First-principles data

When Hf0.5Zr0.5O2:Sc (Pca2₁, 6.25% cation-site substitution, 1.56% of O sites vacant for charge balance) (ε = -1% (biaxial), (001) film, Hf15Zr15Sc2O63 SQS supercell, uniform P reversal, spacer and polar layers trading places) is calculated with r2SCAN (remark: not checked against measurements), the ΔEsw (switching barrier) is 55.4 meV per formula unit, the ΔE(reversed − initial), same dopant site occupancy is 15.2 meV per formula unit and the Psp (half the switching charge along c) is 51.2 μC cm⁻².
When gaseous SnMe3Cl (name: chlorotrimethyltin) is calculated with binary-encounter-Bethe (BEB) theory on Hartree-Fock orbitals with an ωB97M-V threshold (remark: not checked against measurements), the ⟨σ_ion v⟩ for Maxwellian electrons at kT_e = 2 eV is 3.8e-16 m³/s, the ⟨σ_ion v⟩ for Maxwellian electrons at kT_e = 3 eV is 3.2e-15 m³/s, the ⟨σ_ion v⟩ for Maxwellian electrons at kT_e = 5 eV is 2.2e-14 m³/s and the ⟨σ_ion v⟩ for Maxwellian electrons at kT_e = 10 eV is 1.1e-13 m³/s.
We ran HSE06 on r2SCAN geometries on a Zn atom (neighbours O at 1.85, 1.92, 2.11 and 2.16 Å; nearest metal Ga at 2.82 Å; 2.77 Å from the defect) at an O vacancy (charge +1; the missing O was bonded to 1 Ga and 3 Zn; nearest metals Ga at 1.6 Å, Zn at 2.0 Å, Zn at 2.7 Å, Zn at 2.8 Å and Ga at 3.6 Å) in amorphous InGaZnO4 (remark: not checked against measurements; a learned potential made the glass; the isotropic part lacks core polarization; this form is never the stable one in HSE06) and found that its ⁶⁷Zn isotropic hyperfine parameter A_iso is -3.9 MHz, its zinc-67 principal hyperfine parameter A of smallest magnitude is -3.0 MHz, its intermediate-magnitude principal value of the ⁶⁷Zn hyperfine tensor is -4.1 MHz and its largest-magnitude ⁶⁷Zn A-tensor principal component is -4.6 MHz.
When carbon substituting for silicon at the Σ3 (112)[1-10] symmetric tilt grain boundary in fluorite CoSi2 (1 solute atom per 1.04 nm²) is calculated with PBEsol (remark: not checked against measurements; the fracture surfaces are metastable), the change in Griffith work of interfacial separation per solute atom (Rice-Wang, negative if embrittling), solute at the energetically preferred site on either fracture surface is -1.32 eV.
When a Be(W) center in 2H-WSe2 is calculated with r2SCAN+rVV10 with HSE06 band edges (remark: a lower state may be missing), the acceptor ionization energy (0/-) is 0.51 eV, the (0/-) thermodynamic transition level below the conduction band edge is 0.99 eV, the (-/2-) thermodynamic transition level above the valence band edge is 0.97 eV and the (-/2-) thermodynamic transition level below the conduction band edge is 0.53 eV.
We ran r2SCAN+rVV10 on wurtzite AlN with Zn on 16.7% of the cation sites and Si on 16.7% of the cation sites ((0001) film at +2% biaxial strain, one quasi-random Al32Zn8Si8N48 cell, single domain) (remark: not checked against measurements) and found that its piezoelectric coefficient e33 is 1.55 C/m², its piezoelectric coefficient e31 is -0.38 C/m², its piezoelectric coefficient e15 is -0.18 C/m² and its effective e31 of a clamped film is -0.85 C/m².
When the hcp Ru(0001) / Os2Al3-type Os2Al3(110) junction (sequence from the lowest layer up, 15:3 near-coincidence of surface cells, strains within 1.3%, 26° rotation between one crystal's close-packed rows and the next's) is calculated with r2SCAN (remark: an idealized interface), the interface interlayer spacing, Ru below, Os2Al3 above is 2.31 Å, the shortest Ru–Al bond across the interface of lower Ru and upper Os2Al3 is 2.46 Å and the shortest Ru–Os bond across the interface of lower Ru and upper Os2Al3 is 2.52 Å.
When the reaction SnCl4(g) → SnCl3* + Cl* (dissociative adsorption) at neighbouring atoms of two dimers in one row (bare Si and bare Si) on otherwise hydrogen-terminated Si(001) 2x1 surface (lateral cell area of 2.36 nm²) is calculated with r2SCAN+rVV10 (remark: this method missed its lab check on barriers; no saddle was found), the energy barrier measured from the start of the path is 0.00 eV.
We ran HSE06 + transition-state theory with a kT/h prefactor on a C dangling bond (backed by three Si, a C adatom over a second-layer C) near the interface of nitrided SiO2 on the polar faces of 4H-SiC (0.5 Å into the amorphous SiO2 from interface 1, the Si face, (0001), of 4H-SiC against nitrided SiO2, total charge 0, reaction: C• + H2 → C-H + H) (remark: one path at one site in one model; this method missed its lab check) and found that its log10(kf/s⁻¹) with zero-point energy correction at 125 °C is 9.7, its log10(kf/s⁻¹) with zero-point energy correction at 400 °C is 11.2, its decadic logarithm of the ZPVE-corrected rate constant of the reverse reaction in s⁻¹ at 125 °C is 8.3 and its decadic logarithm of the ZPVE-corrected rate constant of the reverse reaction in s⁻¹ at 400 °C is 10.4.
When the Fe + Re system (two neutral atoms in free space) (lowest state identified, atoms colliding head-on, vs. initial relative kinetic energy) is calculated with scalar-relativistic ωB97M-V (remark: not checked against measurements; lacks spin-orbit coupling, which matters here), the minimum interatomic separation R_min in a collision at 1 eV is 1.952 Å, the minimum interatomic separation R_min in a collision at 3 eV is 1.744 Å, the minimum interatomic separation R_min in a collision at 10 eV is 1.461 Å, the minimum interatomic separation R_min in a collision at 30 eV is 1.268 Å and the minimum interatomic separation R_min in a collision at 100 eV is 1.049 Å.
We ran ωB97M-V/C-PCM//B3LYP-D4 on Si cluster model SiH(SiH3)F-SiH3 undergoing Si-Si oxidation by aqueous peroxyacetic acid (reactants plus 3 explicit H2O, etchant conc. 1 M, multistep oxidative route) (remark: this method missed its lab check) and found that its largest free energy barrier at 25 °C measured from the reactants or any preceding minimum is 90.4 kJ mol⁻¹ and its log10 of the per-bond transition state theory rate in s⁻¹ at 25 °C in 1 M etchant is -3.0.
When an O atom (bonded to 2 In and 2 Zn at 2.00 to 2.18 Å) in amorphous In-Ga-Zn oxide (In:Ga:Zn = 5:1:3) (defect-free, quenched sample 1) is calculated with HSE06 on r2SCAN geometries (remark: such values missed their lab check; a learned potential made the glass), the ¹⁷O quadrupolar coupling constant C_Q is 1.03 MHz.
We ran harmonic transition-state theory on RPBE//rev-vdW-DF2 on the reaction cyclo[CH2CH2CH2CH2CH2CH2CHCH]* → cyclo[CH2CH2CH2CHCH2CH2CHCH]* + H* on Rh(211) and found that its log10 kf(200 °C) in s⁻¹ is 2.3, its log10 kf(300 °C) in s⁻¹ is 4.0, its log10 kf(400 °C) in s⁻¹ is 5.2, its log10 of the reverse reaction rate per site in s⁻¹ at unit coverages and 300 °C is 9.5 and its common logarithm of the reaction probability per molecule striking the surface from the gas at 300 °C is -7.1.
When the gas-phase dissociative ionization e⁻ + SnF2(OH)2 → SnF(OH)2 + F⁺ + 2 e⁻ is calculated with B2GP-PLYP-D3(BJ)//ωB97X-D3(BJ) (remark: not checked against measurements), the thermochemical threshold at 0 K is 22.04 eV.
We ran r2SCAN + Boltzmann transport with a constant relaxation time on Ni2Zn3Si [Fd-3m, no. 227] (DFT-r2SCAN optimised crystal structure) (remark: this method missed its lab check on Hall coefficients for a constant mean free path) and found that its 295 K ordinary Hall coeff. (low field, − for electrons, + for holes) is 1.66 ×10⁻¹⁰ m³/C.
When the surface reaction AlH3* + CuI* ⟶ AlH3I* + Cu* on the Al-terminated (001) slab of θ-phase CuAl2 is calculated with harmonic transition-state theory on r2SCAN+rVV10//rev-vdW-DF2 (remark: the same calculation in rev-vdW-DF2 missed its lab check on barriers), the log10 of the forward rate constant in site⁻¹ s⁻¹ at 200 °C and unit coverages is 5.0, the log10 of the forward rate constant in site⁻¹ s⁻¹ at 300 °C and unit coverages is 6.4 and the log10 of the forward rate constant in site⁻¹ s⁻¹ at 400 °C and unit coverages is 7.3.